r2SCAN run on SnAlF₆ (R3̄) finished: net moment = 0.00 μB per atom
r2SCAN run on CuCsI₃ (I4/mmm) finished: net moment = 0.00 μB per atom
r2SCAN run on Sn₄Ti₅ (P6₃/mcm) finished: net moment = 0.10 μB per atom
r2SCAN+rVV10 run on VAgCs₂S₄ (Fddd) finished: net moment = 0.00 μB per atom